When electron-impact ion-pair formation from gas-phase InH2F giving InH2⁺ and F⁻ is calculated with PBE0-D3(BJ)//ωB97X-D3(BJ) (remark: not checked against measurements), the thermochemical threshold energy at 0 K is 8.42 eV. We ran PBE0-D3(BJ)//ωB97X-D3(BJ) on the gas-phase dissociative electron attachment e⁻ + ScBr2(NH2) → ScBr2 + NH2⁻ (remark: not checked against measurements) and found that its thermochemical threshold energy at 0 K is 3.76 eV. When dissociative electron attachment to gas-phase ReS3 yielding S⁻ and ReS2 is calculated with B2GP-PLYP-D3(BJ)//ωB97X-D3(BJ) (remark: not checked against measurements; spin-contaminated), the thermochemical threshold energy at 0 K is 3.25 eV. When the gas-phase dissociative ionization e⁻ + BH2(OSiMe3) → BH2 + OSiMe3⁺ (rearranged) + 2 e⁻ is calculated with ωB97M-V//ωB97X-D3(BJ) (remark: not checked against measurements), the thermochemical threshold energy at 0 K is 12.53 eV. When the reaction Ru(CO)3(PF3)(g) + e⁻ → Ru(CO)3(g) + PF3⁺(g) + 2e⁻ is calculated with PBE0-D3(BJ)//ωB97X-D3(BJ) (remark: not checked against measurements), the thermochemical threshold energy at 0 K is 12.93 eV. We ran r2SCAN-D4//ωB97X-D3(BJ) on the gas-phase dissociative ionization e⁻ + Zr(OH)2 → Zr(OH)⁺ + OH + 2 e⁻ (remark: not checked against measurements; a ground state's spin is unsure) and found that its thermochemical threshold energy at 0 K is 11.53 eV. When the gas-phase dissociative ionization e⁻ + SnCl2(OMe2) → SnCl2⁺ + Me2O + 2 e⁻ is calculated with PBE0-D3(BJ)//ωB97X-D3(BJ) (remark: not checked against measurements), the thermochemical threshold energy at 0 K is 10.55 eV. We ran B2GP-PLYP-D3(BJ)//ωB97X-D3(BJ) on the gas-phase dissociative ionization e⁻ + InMe2(nPr) → InMe(nPr) + CH3⁺ + 2 e⁻ (remark: not checked against measurements) and found that its thermochemical threshold energy at 0 K is 12.40 eV. We ran CCSD(T)//ωB97X-D3(BJ) on the gas-phase dissociative electron attachment e⁻ + ZnH(SH) → Zn(SH)⁻ + H (remark: not checked against measurements) and found that its thermochemical threshold energy at 0 K is 1.59 eV. We ran PBE0-D3(BJ)//ωB97X-D3(BJ) on the gas-phase dissociative ionization e⁻ + Si(OMe)3 → Si(OMe)2⁺ + OCH3 + 2 e⁻ (remark: not checked against measurements) and found that its thermochemical threshold energy at 0 K is 11.18 eV. When dissociative electron attachment to gas-phase SbH2Cl yielding Cl⁻ and SbH2 is calculated with B2GP-PLYP-D3(BJ)//ωB97X-D3(BJ) (remark: not checked against measurements), the thermochemical threshold energy at 0 K is -0.35 eV. We ran PBE0-D3(BJ)//ωB97X-D3(BJ) on dissociative electron attachment to gas-phase TiCl3(OSiH3) yielding Cl⁻ and TiCl2(OSiH3) (remark: not checked against measurements) and found that its thermochemical threshold energy at 0 K is 0.41 eV. When the gas-phase ion-pair formation e⁻ + HfCl3(NHMe) → HfCl3⁻ + NHMe⁺ (rearranged) + e⁻ is calculated with r2SCAN-D4//ωB97X-D3(BJ) (remark: not checked against measurements), the thermochemical threshold energy at 0 K is 9.33 eV. We ran PBE0-D3(BJ)//ωB97X-D3(BJ) on the gas-phase dissociative electron attachment e⁻ + IrCp(thf) → Ir(thf) + Cp⁻ (thf: tetrahydrofuran) (remark: not checked against measurements; includes a large, rough spin-orbit shift; a ground state's spin is unsure) and found that its thermochemical threshold energy at 0 K is 1.85 eV. When the gas-phase ion-pair formation e⁻ + GaH2(NH3) → GaH(NH3)⁺ + H⁻ + e⁻ is calculated with PBE0-D3(BJ)//ωB97X-D3(BJ) (remark: not checked against measurements), the thermochemical threshold energy at 0 K is 8.28 eV. When the gas-phase ion-pair formation e⁻ + SiEt(NMe2) → Si(NMe2)⁺ + C2H5⁻ + e⁻ is calculated with ωB97M-V//ωB97X-D3(BJ) (remark: not checked against measurements), the thermochemical threshold energy at 0 K is 9.41 eV. When the gas-phase dissociative electron attachment e⁻ + Nb(NtBu)(NEt2)2 → Nb(NEt2)2⁻ + NtBu is calculated with ωB97M-V//ωB97X-D3(BJ) (remark: not checked against measurements; the double hybrid and the other functionals disagree), the thermochemical threshold energy at 0 K is 5.03 eV. When the gas-phase dissociative ionization e⁻ + PHBr → PBr⁺ + H + 2 e⁻ is calculated with CCSD(T)//ωB97X-D3(BJ) (remark: not checked against measurements), the thermochemical threshold energy at 0 K is 11.99 eV. When the gas-phase ion-pair formation e⁻ + MgCl(SMe) → Mg(SMe)⁺ + Cl⁻ + e⁻ is calculated with PBE0-D3(BJ)//ωB97X-D3(BJ) (remark: not checked against measurements), the thermochemical threshold energy at 0 K is 8.23 eV. We ran r2SCAN-D4//ωB97X-D3(BJ) on the gas-phase dissociative ionization e⁻ + ZnCl2(PMe3) → ZnCl(PMe3)⁺ + Cl + 2 e⁻ (remark: not checked against measurements) and found that its thermochemical threshold energy at 0 K is 9.98 eV. We ran PBE0-D3(BJ)//ωB97X-D3(BJ) on the process e⁻ + ZnF(NH2) → ZnF⁻ + NH2 (DEA, gas phase) (remark: not checked against measurements) and found that its thermochemical threshold energy at 0 K is 1.51 eV. When the gas-phase ion-pair formation e⁻ + Te(tBu)2 → Te(tBu)⁻ + tBu⁺ + e⁻ is calculated with B2GP-PLYP-D3(BJ)//ωB97X-D3(BJ) (remark: not checked against measurements), the thermochemical threshold energy at 0 K is 6.89 eV. When the gas-phase dissociative ionization e⁻ + RuH2(CO)2 → RuH(CO)2⁺ + H + 2 e⁻ is calculated with CCSD(T)//ωB97X-D3(BJ) (remark: not checked against measurements), the thermochemical threshold energy at 0 K is 10.35 eV. When the gas-phase dissociative ionization e⁻ + Sn(tBu)(NMe2) → Sn(tBu)⁺ + NMe2 + 2 e⁻ is calculated with PBE0-D3(BJ)//ωB97X-D3(BJ) (remark: not checked against measurements), the thermochemical threshold energy at 0 K is 9.02 eV.